Relaxed structures from a DFT study of interstitial F near the interface of amorphous HfO2 on amorphous InGaZn4O7

They can include metastable forms and reference structures, such as a clean host or a free molecule. Learned potentials proposed many of the starting structures, and made any amorphous part.

A periodic cell (FGa11Hf40In11O157Zn44, charge -1), relaxed in HSE06:
264
Lattice="11 0 0 0 11 0 0 0 26.5684" pbc="T T T"
O 4.379 8.603 0.128
O 10.94 7.098 0.529
O 2.932 6.47 0.668
In 1.475 2.489 0.845
O 6.772 8.951 0.903
O 9.716 9.481 0.869
Zn 7.341 7.085 1.084
Zn 0.161 10.769 1.06
O 6.178 5.53 1.303
Zn 5.925 1.762 1.386
O 1.282 4.449 1.456
Zn 2.863 8.354 1.464
O 1.867 9.953 1.483
O 5.165 10.957 1.499
In 7.989 10.486 1.557
O 10.886 1.557 2.022
Zn 4.443 6.03 1.958
Zn 3.329 0.056 2.149
Zn 10.189 7.908 2.16
O 7.838 1.403 2.284
O 2.642 1.855 2.458
O 5.436 3.205 2.543
Zn 5.536 9.146 2.495
O 8.935 4.1 2.621
Zn 6.95 4.346 2.671
O 8.451 7.209 2.739
Ga 9.321 2.338 2.752
O 4.247 7.798 2.868
Zn 1.516 5.173 3.184
O 3.492 5.398 3.576
O 0.149 6.518 3.609
O 7.065 9.936 3.565
Zn 1.003 1.832 3.725
In 3.778 3.201 3.695
O 10.251 9.173 3.904
O 4.01 10.596 4
In 9.102 5.667 4.075
Zn 8.221 8.6 4.331
Zn 5.816 0.229 4.39
O 1.773 3.518 4.401
O 9.962 1.872 4.49
O 2.202 8.368 4.503
O 7.171 4.835 4.58
Ga 3.627 7.026 4.606
Ga 0.425 7.963 4.735
Zn 10.112 10.931 4.746
O 5.069 2.075 4.995
O 1.263 0.28 5.091
Ga 2.752 10.025 5.14
Zn 6.432 3.347 5.486
O 8.355 7.17 5.597
O 5.119 7.374 5.641
O 10.122 4.951 5.801
Zn 1.113 4.67 5.875
Zn 6.604 6.123 6.041
Zn 9.588 3.067 6.095
O 2.452 6.126 6.134
O 8.986 10.467 6.234
O 6.049 10.872 6.386
O 0.155 7.933 6.542
Ga 1.193 1.324 6.652
Zn 4.683 1.357 6.731
Zn 5.447 8.975 6.679
O 7.805 2.407 6.77
O 5.425 4.519 6.801
O 3.348 9.435 6.812
O 0.485 2.978 6.868
Ga 7.712 0.507 7.014
O 2.875 1.051 7.327
In 9.543 6.573 7.262
Zn 3.78 5.325 7.365
Zn 10.331 9.581 7.419
Zn 2.077 7.671 7.503
O 0.189 0.328 7.809
O 7.743 5.489 7.843
O 6.493 8.314 8.254
In 6.577 3.69 8.425
Ga 2.764 10.436 8.402
O 5.168 2.1 8.456
Zn 0.704 3.907 8.642
O 2.643 4.221 8.638
O 10.686 5.541 8.694
O 9.488 8.368 8.714
O 7.596 0.242 8.845
O 3.543 6.87 8.772
O 1.509 9.121 8.764
Zn 3.335 2.456 9.224
Zn 4.759 8.264 9.293
Zn 5.727 0.511 9.477
In 6.927 6.486 9.461
O 4.282 10.116 9.46
Ga 0.431 0.916 9.551
O 5.543 5.004 9.83
In 7.892 9.286 9.82
O 2.284 0.805 9.863
O 10.982 2.621 9.873
In 3.518 5.363 10.32
In 0.122 8.902 10.331
O 7.354 3.114 10.395
Ga 10.365 5.907 10.441
O 10.323 10.838 10.464
Zn 8.14 1.359 10.58
O 6.185 7.999 10.745
O 8.494 6.058 10.815
O 0.741 7.021 10.932
O 3.586 3.344 11.002
O 5.247 1.094 11.236
Zn 5.527 3.058 11.433
O 9.261 8.608 11.441
O 7.584 10.677 11.399
In 3.506 10.854 11.47
Zn 8.444 4.219 11.619
Zn 10.821 2.689 11.807
O 10.436 4.604 11.758
O 1.747 9.719 11.902
O 3.814 6.729 12.007
Zn 2.162 7.813 12.122
Zn 9.364 10.505 12.189
O 9.119 1.817 12.285
Ga 5.267 7.865 12.371
Zn 2.767 2.543 12.505
F 2.017 4.818 12.519
Zn 8.374 7.281 12.485
O 4.751 9.599 12.617
Zn 6.266 10.941 12.788
O 1.023 1.839 13.051
O 5.173 3.999 13.229
Zn 0.287 5.613 13.254
O 3.731 0.946 13.434
O 6.589 7.059 13.369
O 8.192 4.197 13.591
Zn 1.091 10.873 13.621
Zn 3.575 5.084 13.747
O 1.363 7.261 13.778
O 6.576 1.661 13.862
Ga 8.292 2.358 13.861
O 9.598 6.686 13.925
O 10.196 10.08 13.862
Zn 6.5 5.127 13.978
Zn 10.72 8.249 14.341
O 7.082 9.664 14.346
O 2.969 3.198 14.426
Zn 4.092 10.246 14.609
Hf 4.83 2.245 14.733
O 10.854 4.293 14.771
O 4.477 8.223 14.859
O 2.156 9.828 14.939
Hf 1.126 2.756 15.042
O 9.262 1.588 15.215
Hf 8.706 10.417 15.349
Hf 9.212 5.312 15.433
Hf 2.531 7.773 15.426
O 3.025 5.802 15.481
Hf 6.5 7.966 15.458
O 7.208 5.984 15.639
O 0.923 0.972 15.721
O 4.769 0.667 16.032
O 5.078 3.771 16.085
O 8.486 8.397 16.061
O 0.598 7.998 16.17
O 8.135 3.824 16.283
O 7.529 0.482 16.605
O 10.207 10.069 16.609
O 1.847 3.379 16.854
Hf 1.265 10.333 16.892
O 5.244 6.444 17.094
O 5.897 9.056 17.064
Hf 8.715 2.11 17.238
Hf 3.39 4.715 17.182
O 9.765 6.084 17.203
O 2.848 8.779 17.23
Hf 6.537 4.74 17.412
Hf 10.034 8.108 17.443
Hf 5.833 0.053 17.699
O 1.924 0.716 18.141
O 10.221 3.544 18.071
Hf 4.435 7.913 18.184
O 10.106 1.064 18.331
O 7.215 2.847 18.357
O 2.933 6.249 18.42
Hf 0.887 2.327 18.521
O 4.854 4.233 18.552
O 0.249 9.426 18.653
O 7.627 5.827 18.795
O 8.694 8.667 18.919
O 4.697 9.867 18.975
O 7.441 0.248 19.059
O 5.057 1.468 19.232
Hf 9.509 5.109 19.223
O 2.28 3.793 19.281
O 0.308 6.883 19.412
Hf 9.327 10.605 19.579
O 5.579 7.421 19.848
Hf 4.143 3.204 20.122
Hf 1.81 5.664 20.151
Hf 7.166 1.964 20.327
Hf 7.616 7.668 20.288
O 8.611 3.626 20.397
Hf 1.015 8.74 20.369
O 0.594 1.989 20.527
O 2.358 10.285 20.573
Hf 4.314 10.94 20.569
O 10.899 4.669 20.748
O 2.689 7.561 20.742
O 8.946 1.111 20.861
O 8.956 6.406 20.946
O 5.862 3.384 21.132
O 10.84 10.321 21.064
O 3.299 1.632 21.206
O 3.557 4.987 21.231
O 8.321 9.498 21.298
O 6.116 0.498 21.449
Hf 9.979 2.722 21.577
Hf 4.659 7.356 21.686
Hf 1.542 0.69 21.837
O 4.68 9.418 21.91
O 10.931 7.97 22.075
O 6.68 7.964 22.159
O 1.368 5.898 22.348
Hf 10.189 5.883 22.485
O 7.826 2.509 22.683
O 5.737 5.866 22.658
Hf 6.569 10.016 22.713
Hf 9.852 9.837 22.848
O 10.811 1.142 22.948
O 1.715 3.237 22.975
Hf 6.52 4.047 22.978
O 1.606 9.713 23.014
O 10.275 3.922 23.203
Hf 2.934 4.658 23.17
O 8.256 5.465 23.442
O 3.552 7.233 23.387
Hf 1.533 7.699 23.438
O 4.603 3.464 23.639
O 8.255 10.855 23.572
O 2.328 0.973 23.786
O 8.82 8.236 23.776
Hf 7.084 7.056 24.092
O 5.708 0.573 24.239
Hf 0.518 2.447 24.49
O 10.953 6.711 24.468
O 6.049 8.873 24.501
Hf 7.737 1.488 24.646
O 10.754 9.658 24.739
Hf 4.037 1.855 24.844
Zn 9.118 4.115 24.899
O 2.454 5.64 24.89
O 7.16 3.557 24.971
Hf 1.816 10.411 25
O 9.519 2.079 25.112
O 5.575 6.107 25.262
O 2.13 8.391 25.264
Hf 3.881 7.141 25.486
O 2.378 2.882 25.589
Hf 9.841 8.075 25.628
O 3.646 0.001 25.748
O 10.966 4.09 25.731
O 8.183 6.975 25.894
O 0.801 0.863 26.049
Hf 5.544 10.164 26.057
O 7.263 0.38 26.317
Zn 5.881 4.38 26.26
O 5.085 2.58 26.36
Hf 1.074 5.616 26.401

A periodic cell (FGa11Hf40In11O157Zn44, charge -1), relaxed in HSE06:
264
Lattice="11 0 0 0 11 0 0 0 26.5684" pbc="T T T"
O 4.401 8.581 0.11
O 10.964 7.081 0.544
O 2.955 6.442 0.638
In 1.504 2.486 0.813
O 6.781 8.925 0.901
O 9.726 9.463 0.891
Zn 0.166 10.761 1.031
Zn 7.363 7.063 1.101
O 6.185 5.508 1.31
Zn 5.932 1.743 1.391
O 1.296 4.438 1.438
Zn 2.874 8.335 1.429
O 1.878 9.937 1.447
O 5.18 10.934 1.497
In 7.99 10.463 1.566
O 10.898 1.552 2.002
Zn 4.439 6 1.955
Zn 3.337 0.035 2.13
Zn 10.184 7.884 2.179
O 7.853 1.383 2.285
O 2.658 1.846 2.435
Zn 5.542 9.103 2.492
O 5.445 3.172 2.569
O 8.927 4.076 2.672
Zn 6.946 4.328 2.686
Ga 9.334 2.316 2.757
O 8.451 7.193 2.775
O 4.231 7.768 2.863
Zn 1.501 5.114 3.195
O 3.486 5.362 3.577
O 7.054 9.904 3.561
Zn 1.023 1.808 3.692
In 3.78 3.168 3.715
O 0.141 6.447 3.651
O 10.288 9.113 3.914
O 3.989 10.557 3.988
In 9.078 5.653 4.115
Zn 5.787 0.173 4.395
O 1.766 3.477 4.429
Zn 8.234 8.634 4.425
O 9.998 1.838 4.491
O 7.126 4.842 4.602
Ga 3.616 6.983 4.608
O 2.203 8.321 4.556
Zn 10.177 10.898 4.699
Ga 0.43 7.89 4.767
O 5.056 2.042 5.024
O 1.288 0.261 5.058
Ga 2.753 9.995 5.151
Zn 6.419 3.322 5.482
O 8.322 7.142 5.657
O 5.076 7.359 5.67
Zn 1.092 4.615 5.928
O 10.084 4.9 5.854
Zn 9.608 3.002 6.113
Zn 6.548 6.117 6.051
O 8.895 10.361 6.051
O 2.422 6.063 6.158
O 6.01 10.804 6.38
Ga 1.218 1.29 6.627
O 0.117 7.876 6.573
O 7.799 2.371 6.697
Zn 4.714 1.307 6.775
Zn 5.331 8.919 6.811
Ga 7.694 0.465 6.896
O 5.398 4.486 6.85
O 3.29 9.439 6.865
O 0.505 2.933 6.958
O 2.894 1.06 7.325
In 9.497 6.492 7.312
Zn 10.174 9.512 7.298
Zn 3.735 5.283 7.423
Zn 2.066 7.658 7.509
O 0.135 0.216 7.664
O 7.645 5.52 7.978
In 6.565 3.687 8.436
O 6.287 8.325 8.421
O 5.25 2.033 8.514
Ga 2.708 10.429 8.463
O 7.741 0.235 8.701
O 10.682 5.482 8.746
O 3.54 6.875 8.717
O 9.375 8.351 8.693
Zn 0.608 3.763 8.821
O 2.645 4.182 8.785
O 1.532 9.033 8.868
Zn 3.298 2.384 9.237
Ga 0.247 0.898 9.393
Zn 5.838 0.556 9.609
In 6.764 6.496 9.589
O 4.256 10.27 9.592
O 2.06 0.754 9.721
O 10.282 2.422 9.682
Zn 4.579 8.319 9.654
In 7.725 9.362 9.809
O 5.364 4.95 10.031
In 10.901 8.868 10.181
Zn 8.452 1.476 10.261
O 7.356 3.155 10.4
In 3.298 5.553 10.362
O 10.221 10.801 10.386
Ga 10.29 5.885 10.467
F 1.504 3.012 10.768
O 8.452 6.091 10.863
O 6.325 8.045 10.934
O 0.546 7.105 11.026
O 7.065 0.065 11.07
O 4.096 2.132 11.066
Zn 5.586 3.39 11.359
In 3.425 0.082 11.507
O 3.803 7.404 11.474
O 9.01 8.846 11.462
Zn 8.455 4.254 11.632
O 10.471 4.554 11.742
Zn 10.802 2.6 11.77
Zn 2.083 8.07 12.005
O 1.723 9.95 11.962
O 2.519 4.915 12.213
Zn 9.403 10.637 12.182
O 9.126 1.63 12.277
Zn 2.709 2.793 12.403
Zn 8.244 7.395 12.479
Ga 5.209 8.083 12.523
O 4.836 9.88 12.544
Zn 6.482 10.863 12.909
Zn 0.689 5.542 13.006
O 0.983 1.847 13.223
O 5.215 4.03 13.187
O 6.468 7.051 13.441
O 3.761 1.011 13.487
O 8.236 4.136 13.57
Zn 1.065 10.885 13.58
O 1.459 7.312 13.658
O 6.591 1.65 13.801
Ga 8.318 2.3 13.832
Zn 3.601 5.067 13.819
O 10.231 10.042 13.844
O 9.518 6.731 13.852
Zn 6.543 5.104 14.019
Zn 10.736 8.174 14.251
O 7.231 9.616 14.269
O 2.979 3.245 14.409
O 4.478 8.353 14.639
Zn 4.084 10.372 14.608
Hf 4.855 2.284 14.675
O 0.037 4.426 14.657
O 2.11 10.031 15.039
Hf 1.143 2.823 15.078
O 9.313 1.542 15.165
Hf 9.324 5.34 15.332
Hf 2.546 7.868 15.354
Hf 8.8 10.365 15.376
O 3.13 5.938 15.468
Hf 6.555 7.914 15.49
O 7.314 5.963 15.627
O 4.828 0.776 16.044
O 5.169 3.882 15.992
O 0.626 7.867 16.061
O 8.495 8.394 16.127
O 8.275 3.819 16.231
O 0.788 1.326 16.288
O 7.622 0.456 16.609
O 10.339 10.014 16.58
O 1.982 3.54 16.837
O 5.367 6.565 17
O 5.879 9.133 16.964
Hf 1.353 10.416 17.006
O 9.831 6.058 17.145
Hf 8.838 2.106 17.204
Hf 3.509 4.819 17.153
O 2.907 8.798 17.167
Hf 6.666 4.714 17.367
Hf 10.156 8.064 17.439
Hf 5.895 0.105 17.68
O 10.305 3.52 18.047
Hf 4.503 7.964 18.157
O 2.155 0.681 18.29
O 7.299 2.828 18.29
O 10.149 1.008 18.36
Hf 1.012 2.299 18.37
O 3.052 6.305 18.442
O 4.954 4.263 18.502
O 0.429 9.361 18.611
O 7.706 5.818 18.749
O 8.816 8.648 18.932
O 4.759 9.895 18.947
O 7.462 0.237 19.079
O 5.131 1.498 19.221
Hf 9.595 5.11 19.179
O 2.338 3.8 19.264
O 0.326 6.833 19.341
Hf 9.334 10.611 19.6
O 5.638 7.439 19.823
Hf 4.198 3.215 20.074
Hf 1.849 5.645 20.143
Hf 7.212 1.979 20.327
Hf 7.681 7.667 20.282
O 8.679 3.611 20.354
Hf 1.069 8.74 20.393
O 0.652 1.976 20.45
O 2.42 10.261 20.632
Hf 4.367 10.955 20.555
O 10.954 4.664 20.728
O 2.698 7.54 20.785
O 8.976 1.113 20.88
O 8.988 6.373 20.933
O 10.872 10.304 21.039
O 5.908 3.412 21.102
O 3.361 1.65 21.176
O 3.591 4.971 21.229
O 8.352 9.49 21.3
O 6.155 0.504 21.447
Hf 10.073 2.718 21.509
Hf 4.709 7.341 21.674
Hf 1.589 0.727 21.801
O 4.743 9.408 21.872
O 10.961 7.924 22.054
O 6.732 7.943 22.151
O 1.4 5.852 22.343
Hf 10.21 5.864 22.479
O 7.81 2.494 22.675
O 5.77 5.862 22.655
Hf 6.623 10.001 22.692
O 10.853 1.128 22.917
O 1.722 3.163 22.906
Hf 9.928 9.824 22.863
Hf 6.535 4.034 22.979
O 1.534 9.682 23.018
Hf 2.936 4.59 23.149
O 10.301 3.897 23.169
O 8.292 5.452 23.448
O 3.61 7.269 23.38
Hf 1.579 7.657 23.421
O 4.623 3.435 23.621
O 8.306 10.84 23.56
O 2.39 0.923 23.758
O 8.873 8.219 23.774
Hf 7.124 7.049 24.093
O 5.739 0.56 24.235
Hf 0.526 2.429 24.468
O 10.991 6.702 24.471
O 6.096 8.867 24.488
Hf 7.76 1.467 24.627
Hf 4.07 1.823 24.835
O 2.477 5.637 24.843
O 10.753 9.684 24.79
Zn 9.139 4.098 24.877
O 7.183 3.539 24.974
Hf 1.833 10.39 24.989
O 9.545 2.066 25.092
O 5.614 6.089 25.256
O 2.15 8.373 25.25
O 2.398 2.883 25.533
Hf 3.918 7.12 25.465
Hf 9.871 8.066 25.64
O 10.992 4.084 25.702
O 3.67 10.982 25.747
O 8.208 6.976 25.904
O 0.834 0.867 26.034
Hf 5.572 10.145 26.051
O 7.287 0.359 26.31
Zn 5.907 4.36 26.261
O 5.092 2.567 26.364
Hf 1.098 5.614 26.378

A periodic cell (Ga11Hf40In11O157Zn44), relaxed in r2SCAN:
263
Lattice="11 0 0 0 11 0 0 0 26.5684" pbc="T T T"
O 4.39 8.61 0.139
O 10.944 7.109 0.541
O 2.947 6.473 0.673
In 1.473 2.507 0.85
O 6.778 8.968 0.918
O 9.723 9.491 0.868
Zn 7.342 7.108 1.103
Zn 0.157 10.78 1.063
O 6.19 5.545 1.303
Zn 5.921 1.787 1.415
O 1.879 9.966 1.438
O 1.283 4.469 1.476
Zn 2.872 8.361 1.473
O 5.181 10.977 1.51
In 7.999 10.511 1.576
O 10.874 1.562 2.027
Zn 4.45 6.02 1.962
Zn 3.336 0.061 2.132
Zn 10.183 7.926 2.166
O 7.815 1.442 2.293
O 2.639 1.855 2.468
Zn 5.543 9.161 2.513
O 5.43 3.241 2.558
O 8.937 4.129 2.624
Zn 6.958 4.365 2.674
Ga 9.314 2.363 2.758
O 8.439 7.246 2.761
O 4.266 7.801 2.872
Zn 1.509 5.194 3.206
O 3.488 5.416 3.587
O 0.142 6.534 3.613
O 7.067 9.964 3.585
Zn 0.996 1.84 3.724
In 3.764 3.213 3.712
O 10.245 9.191 3.904
O 4.017 10.604 3.986
In 9.098 5.697 4.09
Zn 5.814 0.244 4.401
O 1.751 3.53 4.417
Zn 8.209 8.637 4.376
O 9.95 1.887 4.501
O 2.207 8.389 4.486
O 7.161 4.866 4.592
Ga 3.635 7.052 4.603
Ga 0.429 7.985 4.734
Zn 10.102 10.949 4.727
O 5.068 2.071 5.011
O 1.259 0.288 5.08
Ga 2.757 10.046 5.133
Zn 6.419 3.362 5.453
O 8.332 7.198 5.633
O 5.107 7.39 5.687
O 10.105 4.973 5.833
Zn 1.096 4.693 5.887
Zn 9.574 3.082 6.096
Zn 6.599 6.146 6.072
O 2.436 6.153 6.133
O 8.959 10.459 6.209
O 6.027 10.872 6.41
O 0.162 7.954 6.545
Ga 1.185 1.337 6.637
Zn 5.443 8.984 6.728
Zn 4.68 1.376 6.757
O 7.79 2.424 6.765
O 5.436 4.534 6.804
O 3.344 9.45 6.816
O 0.464 2.985 6.865
Ga 7.701 0.516 7.002
O 2.865 1.08 7.339
Zn 3.776 5.322 7.302
In 9.528 6.593 7.298
Zn 10.321 9.593 7.383
Zn 2.084 7.706 7.478
O 0.18 0.321 7.79
O 7.707 5.536 7.919
O 6.5 8.327 8.344
In 6.618 3.676 8.405
Ga 2.764 10.461 8.399
O 5.139 2.136 8.482
Zn 0.695 3.897 8.63
O 2.633 4.234 8.578
O 10.685 5.535 8.712
O 3.581 6.901 8.74
O 9.518 8.386 8.709
O 7.588 0.264 8.838
O 1.544 9.122 8.785
Zn 3.306 2.495 9.249
Zn 4.752 8.306 9.357
Zn 5.736 0.568 9.525
Ga 0.391 0.917 9.533
O 4.288 10.165 9.472
In 6.885 6.439 9.602
O 10.891 2.621 9.836
In 7.882 9.288 9.786
O 2.248 0.844 9.878
O 5.509 4.891 9.952
In 3.463 5.437 10.254
In 0.121 8.891 10.318
O 7.43 3.111 10.354
Ga 10.409 5.881 10.468
O 10.285 10.831 10.457
Zn 8.149 1.343 10.555
O 8.544 6 10.89
O 0.806 6.996 10.918
O 6.011 7.888 10.859
O 3.362 3.493 11.061
O 5.153 1.234 11.233
Zn 5.458 3.201 11.339
O 9.231 8.587 11.428
O 7.517 10.668 11.377
In 3.485 10.865 11.459
Zn 8.487 4.159 11.627
Zn 10.784 2.62 11.77
O 10.633 4.581 11.794
O 1.728 9.688 11.898
O 3.714 6.568 12.185
Zn 2.132 7.817 12.175
Zn 9.323 10.49 12.185
O 9.097 1.753 12.298
Zn 2.712 2.442 12.449
Zn 8.357 7.295 12.521
Ga 5.166 7.832 12.572
O 4.732 9.637 12.628
Zn 6.296 10.892 12.851
O 0.969 1.77 13.005
O 5.215 3.969 13.216
Zn 0.218 5.602 13.313
O 6.612 7.009 13.402
O 3.646 0.965 13.462
O 8.248 4.144 13.572
Zn 1.065 10.825 13.637
Zn 3.667 5.136 13.738
O 1.352 7.111 13.787
O 10.18 10.011 13.84
O 6.567 1.623 13.899
Ga 8.299 2.308 13.897
Zn 6.561 5.084 13.939
O 9.577 6.656 13.96
O 2.865 3.346 14.23
O 7.092 9.606 14.323
Zn 10.725 8.206 14.375
Zn 4.085 10.225 14.592
Hf 4.801 2.256 14.666
O 4.496 8.102 14.695
O 10.859 4.251 14.763
O 2.179 9.706 14.867
Hf 1.107 2.698 14.981
O 9.319 1.541 15.226
Hf 8.701 10.352 15.342
Hf 2.551 7.704 15.447
Hf 9.22 5.255 15.467
O 3.057 5.749 15.5
Hf 6.498 7.874 15.515
O 1.01 0.86 15.597
O 7.23 5.902 15.635
O 4.734 0.663 15.985
O 5.004 3.737 16.068
O 8.467 8.352 16.099
O 0.619 7.922 16.169
O 8.132 3.743 16.254
O 7.504 0.461 16.544
O 10.242 10.007 16.573
O 1.852 3.275 16.786
Hf 1.297 10.295 16.863
O 5.345 6.549 17.045
O 5.836 9.099 16.995
Hf 3.349 4.632 17.187
O 9.781 6.05 17.21
O 2.882 8.776 17.191
Hf 8.693 2.044 17.258
Hf 6.549 4.718 17.409
Hf 10.065 8.074 17.473
Hf 5.809 0.074 17.656
O 1.93 0.696 18.096
O 10.225 3.517 18.065
Hf 4.449 7.91 18.204
O 10.142 1.025 18.296
O 7.212 2.87 18.361
O 2.955 6.249 18.366
Hf 0.885 2.301 18.515
O 4.863 4.268 18.539
O 0.277 9.421 18.647
O 7.635 5.789 18.767
O 8.7 8.671 18.91
O 7.487 0.312 18.993
O 4.724 9.87 18.971
O 5.05 1.48 19.202
O 2.296 3.809 19.198
Hf 9.521 5.094 19.217
O 0.304 6.889 19.372
Hf 9.341 10.601 19.582
O 5.61 7.419 19.846
Hf 4.159 3.213 20.115
Hf 1.82 5.675 20.12
Hf 7.188 1.981 20.334
Hf 7.633 7.691 20.31
O 8.628 3.63 20.4
Hf 1.037 8.754 20.373
O 0.621 1.99 20.516
O 2.373 10.302 20.562
Hf 4.329 10.955 20.559
O 10.928 4.668 20.737
O 2.727 7.568 20.674
O 8.972 1.121 20.852
O 8.965 6.406 20.939
O 5.872 3.402 21.12
O 10.86 10.335 21.063
O 3.315 1.653 21.206
O 3.546 4.975 21.211
O 8.332 9.513 21.284
O 6.142 0.506 21.424
Hf 10.01 2.734 21.578
Hf 4.668 7.375 21.687
Hf 1.565 0.698 21.853
O 4.684 9.439 21.906
O 10.941 7.982 22.07
O 6.69 7.987 22.171
O 1.383 5.922 22.332
Hf 10.196 5.898 22.49
O 5.737 5.876 22.638
O 7.829 2.52 22.671
Hf 6.569 10.04 22.727
O 10.819 1.147 22.947
Hf 9.87 9.859 22.857
O 1.708 3.234 22.954
Hf 6.526 4.061 22.981
O 1.627 9.721 23.021
O 10.281 3.938 23.207
Hf 2.929 4.658 23.161
O 8.262 5.481 23.443
O 3.56 7.268 23.381
Hf 1.534 7.707 23.459
O 4.609 3.472 23.634
O 8.267 10.878 23.561
O 2.341 0.983 23.8
O 8.828 8.252 23.776
Hf 7.092 7.069 24.1
O 5.714 0.581 24.226
Hf 0.526 2.454 24.497
O 10.948 6.716 24.472
O 6.048 8.883 24.512
Hf 7.745 1.502 24.654
O 10.763 9.675 24.744
Hf 4.051 1.872 24.854
Zn 9.129 4.135 24.909
O 2.45 5.66 24.876
O 7.174 3.573 24.976
Hf 1.831 10.419 25.028
O 9.532 2.086 25.111
O 5.584 6.103 25.254
O 2.131 8.395 25.288
Hf 3.896 7.15 25.489
O 2.39 2.909 25.584
Hf 9.842 8.091 25.64
O 10.974 4.099 25.74
O 3.659 0.019 25.77
O 8.179 6.995 25.906
O 0.805 0.88 26.056
Hf 5.555 10.175 26.068
O 7.282 0.382 26.312
Zn 5.899 4.391 26.271
O 5.105 2.591 26.372
Hf 1.084 5.632 26.413
